When the Ti_Ga–O_i center in beta-Ga2O3 (lowest-energy configuration for each charge state) is calculated with hybrid DFT (HSE06) (remark: the pair may not be bound; the supercell may bias an open shell's anisotropy; not checked against measurements), the variation in defect formation energy with Fermi level at the top of the valence band, charge state +2, isotropic volume change of -1.5% is 158 meV, the variation in defect formation energy with Fermi level at the top of the valence band, charge state +2, isotropic volume change of +1.5% is -154 meV, the change in defect formation energy at -2% biaxial strain in the (001) plane for charge state +2, with the Fermi level at the VBM is 265 meV, the change in defect formation energy at +2% biaxial strain in the (001) plane for charge state +2, with the Fermi level at the VBM is -51 meV, the change in defect formation energy at -1% strain under uniaxial stress along [100], charge state +2, Fermi level at the VBM is 1 meV and the change in defect formation energy at +1% strain under uniaxial stress along [100], charge state +2, Fermi level at the VBM is 4 meV.
When Au_Ta in theta-TaN (space group P-6m2, No. 187) is calculated with DFT-PBEsol (remark: not checked against measurements), the change in defect formation energy at -1.5% volumetric strain under hydrostatic deformation is 111 meV, the change in defect formation energy at +1.5% volumetric strain under hydrostatic deformation is -114 meV, the E_f(ε) − E_f(0) for biaxial strain ε = -2% in the (001) plane is 380 meV, the E_f(ε) − E_f(0) for biaxial strain ε = +2% in the (001) plane is -429 meV, the change in defect formation energy at -1% strain under uniaxial stress along [100] is 79 meV and the change in defect formation energy at +1% strain under uniaxial stress along [100] is -64 meV.
We ran hybrid DFT (HSE06) on Ga on Si's site next to interstitial H in zinc-blende SiGe (space group F-43m) (an ordered alloy, in its lowest form at each charge) (remark: not checked against measurements) and found that its ΔE^f (q = 0, hydrostatic, ΔV/V_0 = -1.5%) is 102 meV, its ΔE^f (q = 0, hydrostatic, ΔV/V_0 = +1.5%) is -102 meV, its formation energy relative to the unstrained crystal at -2% biaxial strain in the (001) plane, most stable orientation, defect charge 0 is 156 meV, its formation energy relative to the unstrained crystal at +2% biaxial strain in the (001) plane, most stable orientation, defect charge 0 is -187 meV, its strain-induced shift in formation energy for the lowest-energy defect orientation, uniaxial stress along [110], -1% strain, q = 0 is 33 meV and its strain-induced shift in formation energy for the lowest-energy defect orientation, uniaxial stress along [110], +1% strain, q = 0 is -57 meV.
We ran hybrid DFT (HSE06) on O on N's site next to interstitial H in wurtzite GaN (space group P63mc) (in its lowest form at each charge) (remark: not checked against measurements) and found that its ΔE^f (q = 0, hydrostatic, ΔV/V_0 = -1.5%) is 71 meV, its ΔE^f (q = 0, hydrostatic, ΔV/V_0 = +1.5%) is -70 meV, its strain-induced shift in formation energy under -2% in-plane biaxial strain on (001), charge state q = 0 is 76 meV, its strain-induced shift in formation energy under +2% in-plane biaxial strain on (001), charge state q = 0 is -109 meV, its strain-induced shift in formation energy for the lowest-energy defect orientation, uniaxial stress along [100], -1% strain, q = 0 is -2 meV and its strain-induced shift in formation energy for the lowest-energy defect orientation, uniaxial stress along [100], +1% strain, q = 0 is -27 meV.
When Al on Si's site next to interstitial C in diamond cubic Si (space group Fd-3m) (in its lowest form at each charge) is calculated with hybrid DFT (HSE06), the variation in defect formation energy with Fermi level at the top of the valence band, charge state -1, isotropic volume change of -1.5% is 108 meV, the variation in defect formation energy with Fermi level at the top of the valence band, charge state -1, isotropic volume change of +1.5% is -109 meV, the change in defect formation energy at -2% biaxial strain in the (001) plane, most favorable orientation, charge state -1, Fermi level at the VBM is -286 meV, the change in defect formation energy at +2% biaxial strain in the (001) plane, most favorable orientation, charge state -1, Fermi level at the VBM is -547 meV, the change in defect formation energy at -1% strain under uniaxial stress along [110] for charge state -1, most favorable orientation, Fermi level at the VBM is -173 meV and the change in defect formation energy at +1% strain under uniaxial stress along [110] for charge state -1, most favorable orientation, Fermi level at the VBM is -166 meV.
When N on O's site next to N on O's site in hexagonal La2O3 (space group P-3m1) (in its lowest form at each charge) is calculated with hybrid DFT (HSE06) (remark: the supercell may bias an open shell's anisotropy; not checked against measurements), the variation in defect formation energy with Fermi level at the top of the valence band, charge state +2, isotropic volume change of -1.5% is 183 meV, the variation in defect formation energy with Fermi level at the top of the valence band, charge state +2, isotropic volume change of +1.5% is -185 meV, the change in defect formation energy at -2% biaxial strain in the (001) plane for charge state +2, with the Fermi level at the VBM is 296 meV, the change in defect formation energy at +2% biaxial strain in the (001) plane for charge state +2, with the Fermi level at the VBM is -140 meV, the change in defect formation energy at -1% strain under uniaxial stress along [100] for charge state +2, most favorable orientation, Fermi level at the VBM is 72 meV and the change in defect formation energy at +1% strain under uniaxial stress along [100] for charge state +2, most favorable orientation, Fermi level at the VBM is -3 meV.
When Si on Ga's site in zinc-blende GaP (space group F-43m) (in its lowest form at each charge) is calculated with hybrid DFT (HSE06) (remark: not checked against measurements), the variation in defect formation energy with Fermi level at the top of the valence band, charge state +1, isotropic volume change of -1.5% is -27 meV, the variation in defect formation energy with Fermi level at the top of the valence band, charge state +1, isotropic volume change of +1.5% is 27 meV, the change in defect formation energy at -2% biaxial strain in the (001) plane for charge state +1, with the Fermi level at the VBM is 39 meV, the change in defect formation energy at +2% biaxial strain in the (001) plane for charge state +1, with the Fermi level at the VBM is 177 meV, the change in defect formation energy at -1% strain under uniaxial stress along [110], charge state +1, Fermi level at the VBM is 50 meV and the change in defect formation energy at +1% strain under uniaxial stress along [110], charge state +1, Fermi level at the VBM is 44 meV.
We ran hybrid DFT (HSE06) on the N_O–N_O center in sapphire (Al2O3) (lowest-energy configuration for each charge state) (remark: the supercell may bias an open shell's anisotropy; not checked against measurements) and found that its variation in defect formation energy with Fermi level at the top of the valence band, charge state +2, isotropic volume change of -1.5% is 198 meV, its variation in defect formation energy with Fermi level at the top of the valence band, charge state +2, isotropic volume change of +1.5% is -197 meV, its change in defect formation energy at -2% biaxial strain in the (001) plane for charge state +2, with the Fermi level at the VBM is 609 meV, its change in defect formation energy at +2% biaxial strain in the (001) plane for charge state +2, with the Fermi level at the VBM is -215 meV, its change in defect formation energy at -1% strain under uniaxial stress along [100] for charge state +2, most favorable orientation, Fermi level at the VBM is 94 meV and its change in defect formation energy at +1% strain under uniaxial stress along [100] for charge state +2, most favorable orientation, Fermi level at the VBM is -64 meV.
When Mg_Al in L12 Al3Sc is calculated with DFT-PBEsol (remark: not checked against measurements), the change in defect formation energy at -1.5% volumetric strain under hydrostatic deformation is 49 meV, the change in defect formation energy at +1.5% volumetric strain under hydrostatic deformation is -49 meV, the strain-induced change in formation energy for the most favourable defect orientation, (001) biaxial strain of -2% is 101 meV, the strain-induced change in formation energy for the most favourable defect orientation, (001) biaxial strain of +2% is -108 meV, the strain-induced shift in formation energy for the lowest-energy defect orientation, uniaxial stress along [100], -1% strain is 19 meV and the strain-induced shift in formation energy for the lowest-energy defect orientation, uniaxial stress along [100], +1% strain is -22 meV.
We ran hybrid DFT (HSE06) on a vacancy of O next to a vacancy of Sn in rutile SnO2 (space group P42/mnm) (in its lowest form at each charge) (remark: not checked against measurements) and found that its variation in defect formation energy with Fermi level at the top of the valence band, charge state -2, isotropic volume change of -1.5% is 124 meV, its variation in defect formation energy with Fermi level at the top of the valence band, charge state -2, isotropic volume change of +1.5% is -159 meV, its change in defect formation energy at -2% biaxial strain in the (001) plane for charge state -2, with the Fermi level at the VBM is 252 meV, its change in defect formation energy at +2% biaxial strain in the (001) plane for charge state -2, with the Fermi level at the VBM is -422 meV, its change in defect formation energy at -1% strain under uniaxial stress along [100] for charge state -2, most favorable orientation, Fermi level at the VBM is 33 meV and its change in defect formation energy at +1% strain under uniaxial stress along [100] for charge state -2, most favorable orientation, Fermi level at the VBM is -34 meV.
When O on N's site next to P on Si's site in β-Si3N4 (space group P63/m) (in its lowest form at each charge) is calculated with hybrid DFT (HSE06) (remark: not checked against measurements), the variation in defect formation energy with Fermi level at the top of the valence band, charge state -2, isotropic volume change of -1.5% is 116 meV, the variation in defect formation energy with Fermi level at the top of the valence band, charge state -2, isotropic volume change of +1.5% is -137 meV, the change in defect formation energy at -2% biaxial strain in the (001) plane for charge state -2, with the Fermi level at the VBM is 83 meV, the change in defect formation energy at +2% biaxial strain in the (001) plane for charge state -2, with the Fermi level at the VBM is -243 meV, the change in defect formation energy at -1% strain under uniaxial stress along [100] for charge state -2, most favorable orientation, Fermi level at the VBM is -7 meV and the change in defect formation energy at +1% strain under uniaxial stress along [100] for charge state -2, most favorable orientation, Fermi level at the VBM is -43 meV.
When a vacancy of O in rutile GeO2 (space group P42/mnm) (in its lowest form at each charge) is calculated with hybrid DFT (HSE06) (remark: not checked against measurements), the variation in defect formation energy with Fermi level at the top of the valence band, charge state +2, isotropic volume change of -1.5% is 74 meV, the variation in defect formation energy with Fermi level at the top of the valence band, charge state +2, isotropic volume change of +1.5% is -93 meV, the change in defect formation energy at -2% biaxial strain in the (001) plane for charge state +2, with the Fermi level at the VBM is 29 meV, the change in defect formation energy at +2% biaxial strain in the (001) plane for charge state +2, with the Fermi level at the VBM is -202 meV, the change in defect formation energy at -1% strain under uniaxial stress along [100], charge state +2, Fermi level at the VBM is -2 meV and the change in defect formation energy at +1% strain under uniaxial stress along [100], charge state +2, Fermi level at the VBM is -32 meV.
We ran DFT-PBEsol on Mg_Nb in Nb (remark: this method makes the host too soft in shear; a doubtful electronic state; this method missed its lab check) and found that its change in defect formation energy at -1.5% volumetric strain under hydrostatic deformation is 25 meV, its change in defect formation energy at +1.5% volumetric strain under hydrostatic deformation is -32 meV, its E_f(ε) − E_f(0) for biaxial strain ε = -2% in the (110) plane is 14 meV, its E_f(ε) − E_f(0) for biaxial strain ε = +2% in the (110) plane is -3 meV, its change in defect formation energy at -1% strain under uniaxial stress along [100] is 4 meV and its change in defect formation energy at +1% strain under uniaxial stress along [100] is -8 meV.
We ran hybrid DFT (HSE06) on F on C's site in C (space group Fd-3m) (in its lowest form at each charge) and found that its variation in defect formation energy with Fermi level at the top of the valence band, charge state +1, isotropic volume change of -1.5% is 274 meV, its variation in defect formation energy with Fermi level at the top of the valence band, charge state +1, isotropic volume change of +1.5% is -272 meV, its change in defect formation energy at -2% biaxial strain in the (001) plane, most favorable orientation, charge state +1, Fermi level at the VBM is 600 meV, its change in defect formation energy at +2% biaxial strain in the (001) plane, most favorable orientation, charge state +1, Fermi level at the VBM is -460 meV, its change in defect formation energy at -1% strain under uniaxial stress along [110] for charge state +1, most favorable orientation, Fermi level at the VBM is 167 meV and its change in defect formation energy at +1% strain under uniaxial stress along [110] for charge state +1, most favorable orientation, Fermi level at the VBM is -127 meV.
When F_O in Si2N2O (space group Cmc2_1, No. 36) (lowest-energy configuration for each charge state) is calculated with hybrid DFT (HSE06) (remark: not checked against measurements), the variation in defect formation energy with Fermi level at the top of the valence band, charge state +1, isotropic volume change of -1.5% is -16 meV, the variation in defect formation energy with Fermi level at the top of the valence band, charge state +1, isotropic volume change of +1.5% is 3 meV, the change in defect formation energy at -2% biaxial strain in the (001) plane for charge state +1, with the Fermi level at the VBM is -116 meV, the change in defect formation energy at +2% biaxial strain in the (001) plane for charge state +1, with the Fermi level at the VBM is 1 meV, the change in defect formation energy at -1% strain under uniaxial stress along [100], charge state +1, Fermi level at the VBM is -51 meV and the change in defect formation energy at +1% strain under uniaxial stress along [100], charge state +1, Fermi level at the VBM is 46 meV.
When S_O in InGaZnO4 (space group P2/m, No. 10) (cations ordered, energetically most favourable configuration at each charge) is calculated with hybrid DFT (HSE06) (remark: not checked against measurements), the ΔE^f (q = 0, hydrostatic, ΔV/V_0 = -1.5%) is 236 meV, the ΔE^f (q = 0, hydrostatic, ΔV/V_0 = +1.5%) is -226 meV, the strain-induced shift in formation energy under -2% in-plane biaxial strain on (001), charge state q = 0 is 28 meV, the strain-induced shift in formation energy under +2% in-plane biaxial strain on (001), charge state q = 0 is -20 meV, the formation energy change ΔE_form of the defect in charge state 0 (uniaxial stress ∥ [100], -1% strain) is 6 meV and the formation energy change ΔE_form of the defect in charge state 0 (uniaxial stress ∥ [100], +1% strain) is -7 meV.
We ran hybrid DFT (HSE06) on Cl_C in 3C-SiC (lowest-energy configuration for each charge state) (remark: not checked against measurements) and found that its variation in defect formation energy with Fermi level at the top of the valence band, charge state +1, isotropic volume change of -1.5% is 236 meV, its variation in defect formation energy with Fermi level at the top of the valence band, charge state +1, isotropic volume change of +1.5% is -233 meV, its change in defect formation energy at -2% biaxial strain in the (001) plane for charge state +1, with the Fermi level at the VBM is 465 meV, its change in defect formation energy at +2% biaxial strain in the (001) plane for charge state +1, with the Fermi level at the VBM is -305 meV, its change in defect formation energy at -1% strain under uniaxial stress along [110], charge state +1, Fermi level at the VBM is 171 meV and its change in defect formation energy at +1% strain under uniaxial stress along [110], charge state +1, Fermi level at the VBM is -79 meV.
When P_Al in AlN (lowest-energy configuration for each charge state) is calculated with hybrid DFT (HSE06) (remark: not checked against measurements), the variation in defect formation energy with Fermi level at the top of the valence band, charge state +2, isotropic volume change of -1.5% is -85 meV, the variation in defect formation energy with Fermi level at the top of the valence band, charge state +2, isotropic volume change of +1.5% is 83 meV, the change in defect formation energy at -2% biaxial strain in the (001) plane for charge state +2, with the Fermi level at the VBM is -543 meV, the change in defect formation energy at +2% biaxial strain in the (001) plane for charge state +2, with the Fermi level at the VBM is 538 meV, the change in defect formation energy at -1% strain under uniaxial stress along [100] for charge state +2, most favorable orientation, Fermi level at the VBM is -104 meV and the change in defect formation energy at +1% strain under uniaxial stress along [100] for charge state +2, most favorable orientation, Fermi level at the VBM is 101 meV.
We ran hybrid DFT (HSE06) on As_Ge in Ge (lowest-energy configuration for each charge state) and found that its variation in defect formation energy with Fermi level at the top of the valence band, charge state +1, isotropic volume change of -1.5% is 14 meV, its variation in defect formation energy with Fermi level at the top of the valence band, charge state +1, isotropic volume change of +1.5% is -14 meV, its change in defect formation energy at -2% biaxial strain in the (001) plane for charge state +1, with the Fermi level at the VBM is 123 meV, its change in defect formation energy at +2% biaxial strain in the (001) plane for charge state +1, with the Fermi level at the VBM is 151 meV, its change in defect formation energy at -1% strain under uniaxial stress along [110], charge state +1, Fermi level at the VBM is 74 meV and its change in defect formation energy at +1% strain under uniaxial stress along [110], charge state +1, Fermi level at the VBM is 37 meV.
We ran hybrid DFT (HSE06) on F on O's site in ZrSiO4 (space group I41/amd) (in its lowest form at each charge) (remark: not checked against measurements) and found that its variation in defect formation energy with Fermi level at the top of the valence band, charge state +1, isotropic volume change of -1.5% is 25 meV, its variation in defect formation energy with Fermi level at the top of the valence band, charge state +1, isotropic volume change of +1.5% is -26 meV, its change in defect formation energy at -2% biaxial strain in the (001) plane for charge state +1, with the Fermi level at the VBM is 36 meV, its change in defect formation energy at +2% biaxial strain in the (001) plane for charge state +1, with the Fermi level at the VBM is -29 meV, its change in defect formation energy at -1% strain under uniaxial stress along [100] for charge state +1, most favorable orientation, Fermi level at the VBM is -21 meV and its change in defect formation energy at +1% strain under uniaxial stress along [100] for charge state +1, most favorable orientation, Fermi level at the VBM is -39 meV.
When Zr_Si in alpha-quartz SiO2 (lowest-energy configuration for each charge state) is calculated with hybrid DFT (HSE06) (remark: not checked against measurements), the ΔE^f (q = 0, hydrostatic, ΔV/V_0 = -1.5%) is 73 meV, the ΔE^f (q = 0, hydrostatic, ΔV/V_0 = +1.5%) is -69 meV, the strain-induced shift in formation energy under -2% in-plane biaxial strain on (001), charge state q = 0 is 183 meV, the strain-induced shift in formation energy under +2% in-plane biaxial strain on (001), charge state q = 0 is -167 meV, the strain-induced shift in formation energy for the lowest-energy defect orientation, uniaxial stress along [100], -1% strain, q = 0 is -13 meV and the strain-induced shift in formation energy for the lowest-energy defect orientation, uniaxial stress along [100], +1% strain, q = 0 is -72 meV.
When Rh_Co in hcp Co (space group P6_3/mmc, No. 194) is calculated with RPBE (remark: this method missed its lab check), the change in defect formation energy at -1.5% volumetric strain under hydrostatic deformation is 84 meV, the change in defect formation energy at +1.5% volumetric strain under hydrostatic deformation is -80 meV, the E_f(ε) − E_f(0) for biaxial strain ε = -2% in the (001) plane is 186 meV, the E_f(ε) − E_f(0) for biaxial strain ε = +2% in the (001) plane is -161 meV, the change in defect formation energy at -1% strain under uniaxial stress along [100] is 26 meV and the change in defect formation energy at +1% strain under uniaxial stress along [100] is -24 meV.
We ran hybrid DFT (HSE06) on the Mg_Hf–H_i center in baddeleyite-type HfO2 (lowest-energy configuration for each charge state) (remark: the pair may not be bound; not checked against measurements) and found that its variation in defect formation energy with Fermi level at the top of the valence band, charge state -3, isotropic volume change of -1.5% is 156 meV, its variation in defect formation energy with Fermi level at the top of the valence band, charge state -3, isotropic volume change of +1.5% is -103 meV, its change in defect formation energy at +2% biaxial strain in the (001) plane for charge state -3, with the Fermi level at the VBM is -331 meV, its change in defect formation energy at -1% strain under uniaxial stress along [100], charge state -3, Fermi level at the VBM is 184 meV and its change in defect formation energy at +1% strain under uniaxial stress along [100], charge state -3, Fermi level at the VBM is -176 meV.
We ran hybrid DFT (HSE06) on the W_Hf–H_i center in HfZrO4 (space group Pc, No. 7) (ordered alloy, lowest-energy configuration for each charge state) (remark: the supercell may bias an open shell's anisotropy; not checked against measurements) and found that its variation in defect formation energy with Fermi level at the top of the valence band, charge state -1, isotropic volume change of -1.5% is 60 meV, its variation in defect formation energy with Fermi level at the top of the valence band, charge state -1, isotropic volume change of +1.5% is -60 meV, its change in defect formation energy at -2% biaxial strain in the (001) plane for charge state -1, with the Fermi level at the VBM is -82 meV, its change in defect formation energy at +2% biaxial strain in the (001) plane for charge state -1, with the Fermi level at the VBM is -14 meV, its change in defect formation energy at -1% strain under uniaxial stress along [100], charge state -1, Fermi level at the VBM is -41 meV and its change in defect formation energy at +1% strain under uniaxial stress along [100], charge state -1, Fermi level at the VBM is 32 meV.
We ran DFT-PBEsol on Cd_Ni in NiSi2 (space group Fm-3m, No. 225) (remark: not checked against measurements) and found that its change in defect formation energy at -1.5% volumetric strain under hydrostatic deformation is 320 meV, its change in defect formation energy at +1.5% volumetric strain under hydrostatic deformation is -312 meV, its E_f(ε) − E_f(0) for biaxial strain ε = -2% in the (001) plane is 150 meV, its E_f(ε) − E_f(0) for biaxial strain ε = +2% in the (001) plane is -294 meV, its change in defect formation energy at -1% strain under uniaxial stress along [100] is 26 meV and its change in defect formation energy at +1% strain under uniaxial stress along [100] is -46 meV.
When Li_In in bixbyite In2O3 (lowest-energy configuration for each charge state) is calculated with hybrid DFT (HSE06) (remark: not checked against measurements), the variation in defect formation energy with Fermi level at the top of the valence band, charge state -2, isotropic volume change of -1.5% is 7 meV, the variation in defect formation energy with Fermi level at the top of the valence band, charge state -2, isotropic volume change of +1.5% is -22 meV, the change in defect formation energy at -2% biaxial strain in the (001) plane, most favorable orientation, charge state -2, Fermi level at the VBM is -94 meV, the change in defect formation energy at +2% biaxial strain in the (001) plane, most favorable orientation, charge state -2, Fermi level at the VBM is -125 meV, the change in defect formation energy at -1% strain under uniaxial stress along [110] for charge state -2, most favorable orientation, Fermi level at the VBM is -17 meV and the change in defect formation energy at +1% strain under uniaxial stress along [110] for charge state -2, most favorable orientation, Fermi level at the VBM is -17 meV.
When Al on Zr's site next to interstitial H in monoclinic ZrO2 (space group P21/c) (in its lowest form at each charge) is calculated with hybrid DFT (HSE06) (remark: not checked against measurements), the variation in defect formation energy with Fermi level at the top of the valence band, charge state -2, isotropic volume change of -1.5% is -2 meV, the variation in defect formation energy with Fermi level at the top of the valence band, charge state -2, isotropic volume change of +1.5% is 39 meV, the change in defect formation energy at -2% biaxial strain in the (001) plane for charge state -2, with the Fermi level at the VBM is -80 meV, the change in defect formation energy at +2% biaxial strain in the (001) plane for charge state -2, with the Fermi level at the VBM is 67 meV, the change in defect formation energy at -1% strain under uniaxial stress along [100], charge state -2, Fermi level at the VBM is 81 meV and the change in defect formation energy at +1% strain under uniaxial stress along [100], charge state -2, Fermi level at the VBM is -68 meV.
We ran DFT-PBEsol on Sn_Ru in B2 RuAl (remark: not checked against measurements) and found that its change in defect formation energy at -1.5% volumetric strain under hydrostatic deformation is 174 meV, its change in defect formation energy at +1.5% volumetric strain under hydrostatic deformation is -172 meV, its E_f(ε) − E_f(0) for biaxial strain ε = -2% in the (001) plane is 243 meV, its E_f(ε) − E_f(0) for biaxial strain ε = +2% in the (001) plane is -235 meV, its change in defect formation energy at -1% strain under uniaxial stress along [100] is 41 meV and its change in defect formation energy at +1% strain under uniaxial stress along [100] is -41 meV.
When Ta_Au in Au is calculated with DFT-PBEsol (remark: this method missed its lab check), the change in defect formation energy at -1.5% volumetric strain under hydrostatic deformation is 10 meV, the change in defect formation energy at +1.5% volumetric strain under hydrostatic deformation is -9 meV, the E_f(ε) − E_f(0) for biaxial strain ε = -2% in the (111) plane is -59 meV, the E_f(ε) − E_f(0) for biaxial strain ε = +2% in the (111) plane is -60 meV, the change in defect formation energy at -1% strain under uniaxial stress along [100] is -5 meV and the change in defect formation energy at +1% strain under uniaxial stress along [100] is -6 meV.